With r²SCAN, we obtain for BaAg2InGa [Imm2] a CIELAB lightness L* of 83, a CIELAB red-green coordinate a* of -2, a CIELAB b* of 5 and a CIELAB chroma of 5.
With r²SCAN, we obtain for ScAg2In [Fm-3m] a CIELAB lightness L* of 72, a CIELAB red-green coordinate a* of 11, a CIELAB b* of 0.00 and a CIELAB chroma of 11.
With r²SCAN, we obtain for Mg3AgSn2 [P4/mmm] a CIELAB lightness L* of 92, a CIELAB red-green coordinate a* of 0.00, a CIELAB b* of 2 and a CIELAB chroma of 2.
With r²SCAN, we obtain for Ti2Al3 [P4/m] a CIELAB lightness L* of 77, a CIELAB red-green coordinate a* of 0.00, a CIELAB b* of 1 and a CIELAB chroma of 1.
With r²SCAN, we obtain for Ta2Co3 [Fdd2] a CIELAB lightness L* of 83, a CIELAB red-green coordinate a* of 0.00, a CIELAB b* of 1 and a CIELAB chroma of 1.
Calculations on SrMgCu10 [Pmmm] with r²SCAN yield a CIELAB lightness L* of 84, a CIELAB red-green coordinate a* of 3, a CIELAB b* of 6 and a CIELAB chroma of 7.
Calculations on Hf2ZrAl [P4/mmm] with r²SCAN yield a CIELAB lightness L* of 81, a CIELAB red-green coordinate a* of -1, a CIELAB b* of 1 and a CIELAB chroma of 2.
With r²SCAN, we obtain for TiVAl2 [P4/mmm] a CIELAB lightness L* of 77, a CIELAB red-green coordinate a* of 1, a CIELAB b* of -1 and a CIELAB chroma of 2.
Calculations on SrPdGa2Si [Imm2] with r²SCAN yield a CIELAB lightness L* of 76, a CIELAB red-green coordinate a* of 0.00, a CIELAB b* of -3 and a CIELAB chroma of 3.
Calculations on Ti4Ru5Zn [P4/mmm] with r²SCAN yield a CIELAB lightness L* of 81, a CIELAB red-green coordinate a* of -1, a CIELAB b* of -1 and a CIELAB chroma of 2.
With r²SCAN, we obtain for TbCu4In [F-43m] a CIELAB lightness L* of 87, a CIELAB red-green coordinate a* of -1, a CIELAB b* of 5 and a CIELAB chroma of 5.
Calculations on Zn2Ga [Cmcm] with r²SCAN yield a CIELAB lightness L* of 94, a CIELAB red-green coordinate a* of -1, a CIELAB b* of -3 and a CIELAB chroma of 3.